When Mg2AgF5 (magnesium silver fluoride) in Cmcm, no. 63 is calculated with AM05, the theoretical energy gap is 2.3 eV.